First-principles data

Measurements on MoO3 (orthorhombic MoO3 type, Pnma) find a formation enthalpy of -180.3 kcal/mol (298 K). When MoO3 (P-62m) is calculated with r2SCAN meta-GGA, the energy of formation is -2.04 eV/atom.

We ran r2SCAN meta-GGA on CdP4Te2Zr5 (No. 164) and found that its energy of formation is -1.25 eV/atom.

When Ti2CuAl5 (P4/mmm) is calculated with r2SCAN meta-GGA, the energy of formation is -0.44 eV/atom.

When Ba2NiO3 (Immm) is calculated with r2SCAN meta-GGA, the energy of formation is -2.25 eV/atom.

When Al2BeC36Si34 (No. 8) (ISPIN = 1) is calculated with r2SCAN meta-GGA, the energy of formation is -0.25 eV/atom.

When CeZrC2 (R-3m) is calculated with r2SCAN meta-GGA, the energy of formation is -0.54 eV/atom.

When gadolinium arsenate (GdAsO4) (No. 14) is calculated with r2SCAN meta-GGA, the energy of formation is -2.54 eV/atom.

When C3Nb2V (No. 129) is calculated with DFT (PBEsol), the energy of formation is -0.53 eV/atom.

When Sn2Zr (No. 70) is calculated with r2SCAN meta-GGA, the energy of formation is -0.43 eV/atom.

When LiMgNiO4Sc (No. 123) is calculated with r2SCAN+U, the energy of formation is -2.67 eV/atom.

When Ba8Hf6O19 (No. 123) is calculated with r2SCAN meta-GGA, the energy of formation is -3.46 eV/atom.

When Al3AsBeCs4O16Ti3 (No. 1) is calculated with r2SCAN meta-GGA, the energy of formation is -2.81 eV/atom.

When C14LiO10Ta3Ti17 (No. 164) is calculated with r2SCAN meta-GGA, the energy of formation is -1.74 eV/atom.

We ran HSE06 hybrid DFT on BaF2Ga2Ge2Mg2O10Zn (No. 5) and found that its energy of formation is -2.38 eV/atom.

When AsTe4Ti (No. 8) is calculated with vdW-DF-cx, the energy of formation is -0.36 eV/atom.

When Pt5Sc4 (No. 83) is calculated with r2SCAN meta-GGA, the energy of formation is -1.13 eV/atom.